Simulation summary

Within optB86b-vdW, a 6-layer WS2 slab with layer registry AbA BcB CaC AbA CaC BcB, anions in capitals (stacking sequence read from the bottom up, capital letters denote anions) (remark: not checked against measurements; this method probably binds layers somewhat too strongly) is found to have a binding energy per interface between layers of 25.14 meV/Å^2.

monolayer GaS on a polar monolayer of CuGaP2Se6 (√3×√3 on 1×1 cells, rotated by 30°, the polar layer strained to fit, the polar layer's dipole away from GaS, which lies on its side without the Cu) was studied in r2SCAN+rVV10 (remark: not checked against measurements), where its binding energy between the layers equals 15.90 meV/Å^2, its vertical distance between the nearest atomic planes of adjacent layers equals 3.280 Å, its out-of-plane electrostatic potential difference Δφ, vacuum above minus below equals -0.370 V and its number of electrons transferred per unit area from the polar layer to GaS equals 1.13 ×10¹² cm⁻².

a bilayer of GaSe-type GaInS2 (S-Ga-In-S from the bottom) on ZrS2 sliding from AbC AbbA to AbC BccB stacking (sites labeled bottom to top, uppercase for anions and lowercase for cations, strained to the same lattice parameter) was studied in rev-vdW-DF2 (remark: not checked against measurements; this method probably binds layers somewhat too strongly), where its interlayer binding energy (in AbC AbbA stacking) equals 17.57 meV/Å², its energy barrier to sliding out of AbC AbbA stacking equals 24.83 meV per unit cell, its ΔE/A for sliding out of AbC AbbA stacking equals 2.099 meV/Å^2 and its per-cell sliding energy barrier out of AbC BccB stacking equals 6.78 meV per unit cell.

a WSe2 monolayer on a polar CuBiP2Se6 monolayer (1×1 polar layer strained to the 2×2 WSe2 lattice, with its polarization and copper side toward the overlayer) was studied in rev-vdW-DF2 (remark: not checked against measurements; sensitive to the choice of valence shells), where its binding energy between the layers equals 18.39 meV/Å^2 and its vertical distance between the nearest atomic planes of adjacent layers equals 3.310 Å.

a parallel bilayer of H-WTe2 on GaS sliding from AbbA BcB to AbbA CaC stacking (sites labeled bottom to top, uppercase for anions and lowercase for cations, strained to the same lattice parameter) was studied in rev-vdW-DF2 (remark: not checked against measurements; sensitive to the choice of valence shells), where its interlayer binding energy (in AbbA CaC stacking) equals 19.15 meV/Å², its sliding barrier out of AbbA CaC stacking equals 23.31 meV per unit cell, its sliding barrier per area (out of AbbA CaC stacking) equals 2.118 meV/Å², its sliding barrier (out of AbbA BcB stacking) equals 8.52 meV per unit cell and its peak interlayer shear stress (out of AbbA CaC stacking) equals 468 MPa.

a 4-layer GaS slab stacked AbbA BccB AbbA BaaB from bottom to top (stacking sequence read from the bottom up, capital letters denote anions) was studied in DFT (LDA) (remark: not checked against measurements; the LDA lacks long-range dispersion), where its binding energy per interface between layers equals 8.46 meV/Å^2.

a SnSSe/ZrS2 van der Waals bilayer sliding from AbC AcB to AbC BaC stacking, upper SnSSe layer with S facing ZrS2, Se facing vacuum and Sn in between (sites labeled bottom to top, uppercase for anions and lowercase for cations, strained to the same lattice parameter) was studied in DFT (LDA) (remark: not checked against measurements; the LDA lacks long-range dispersion), where its interlayer binding energy density in AbC AcB stacking equals 11.60 meV/Å^2.

Within optB86b-vdW, the ZrS2 monolayer supported on a polar α-In2Se3-like Al2Se3 monolayer (1×1 overlayer on a 1×1 polar substrate strained to fit, tetrahedral side up, substrate P↑ (toward ZrS2)) (remark: not checked against measurements; rough, as the gap is nearly or fully closed; sensitive to the choice of valence shells) is found to have a binding energy between the layers of 23.36 meV/Å^2 and a vertical distance between the nearest atomic planes of adjacent layers of 3.040 Å.

Within optB86b-vdW, a bilayer of GaSe-type GaInSe2 (Se-Ga-In-Se from the bottom) on ZrSe2 sliding from AbC AccA to AbC BaaB stacking (sites labeled bottom to top, uppercase for anions and lowercase for cations, strained to the same lattice parameter) (remark: not checked against measurements; sensitive to the choice of valence shells) is found to have an interlayer binding energy (in AbC AccA stacking) of 20.43 meV/Å², a sliding barrier per unit cell out of AbC AccA stacking of 22.86 meV per unit cell, an area-normalized sliding barrier for sliding away from AbC AccA stacking of 1.803 meV/Å^2, an energy barrier to sliding out of AbC BaaB stacking of 8.07 meV per unit cell and a critical interlayer shear stress to slide out of AbC AccA stacking of 354 MPa.

the SnSSe-on-PtSe2 bilayer, with the SnSSe layer ordered S-Sn-Se upward, going from AbC AbC to AbC BcA stacking by sliding (sites labeled bottom to top, uppercase for anions and lowercase for cations, strained to the same lattice parameter) was studied in r2SCAN+rVV10 (remark: not checked against measurements), where its interlayer binding energy (in AbC BcA stacking) equals 17.65 meV/Å², its energy barrier for sliding out of AbC BcA stacking equals 21.86 meV per unit cell, its sliding barrier per area (out of AbC BcA stacking) equals 1.833 meV/Å², its sliding barrier out of AbC AbC stacking equals 20.59 meV per unit cell and its peak interlayer shear stress (out of AbC BcA stacking) equals 414 MPa.

a bilayer of SnSSe (S-Sn-Se from the bottom) sliding from AbC AcB to AbC BaC stacking (stacking sequence read from the bottom up, capital letters denote anions) was studied in optB86b-vdW (remark: not checked against measurements; sensitive to the choice of valence shells), where its interlayer binding energy density in AbC BaC stacking equals 20.91 meV/Å^2, its E_b for sliding out of AbC BaC stacking equals 26.68 meV per unit cell, its sliding barrier per area out of AbC BaC stacking equals 2.190 meV/Å^2, its E_b for sliding out of AbC AcB stacking equals 16.62 meV per unit cell and its peak interlayer shear stress (AbC BaC start) equals 488 MPa.

a bilayer of BiTeBr (Te-Bi-Br from the bottom) sliding from AbC AbC to AbC BcA stacking (stacking sequence read from the bottom up, capital letters denote anions) was studied in DFT (LDA) (remark: not checked against measurements; the LDA lacks long-range dispersion), where its interlayer binding energy, AbC AbC stacking equals 10.63 meV/Å^2.

a 6-layer stack of MoS2 in AbA BcB AbA BcB CaC AbA stacking (stacking sequence read from the bottom up, capital letters denote anions) was studied in r2SCAN+rVV10 (remark: not checked against measurements), where its binding energy per interface between layers equals 22.18 meV/Å^2.

Within optB86b-vdW, CdI2-type ZnCl2 antiparallel bilayer on the sliding pathway from AbC AcB to AbC BaC (stacking sequence read from the bottom up, capital letters denote anions) (remark: not checked against measurements; this method probably binds layers somewhat too strongly) is found to have a binding energy between the layers of 16.94 meV/Å^2, a barrier to relative in-plane translation of the layers of 10.04 meV per unit cell and an interlayer slip barrier per unit interface area of 0.926 meV/Å^2.

a PtSe2 monolayer on a polar CuBiP2Se6 monolayer (√3×√3 on 1×1, 30° twist, polar layer lattice-matched by strain, its polarization P directed toward PtSe2, contact at its Cu-side surface) was studied in rev-vdW-DF2 (remark: not checked against measurements; sensitive to the choice of valence shells), where its binding energy between the layers equals 19.59 meV/Å^2 and its vertical distance between the nearest atomic planes of adjacent layers equals 3.020 Å.

monolayer GaS on a polar monolayer of CuBiP2S6 (√3×√3 on 1×1 cells, rotated by 30°, the polar layer strained to fit, the polar layer's dipole away from GaS, which lies on its side without the Cu) was studied in optB86b-vdW (remark: not checked against measurements; this method probably binds layers somewhat too strongly), where its binding energy between the layers equals 19.41 meV/Å^2.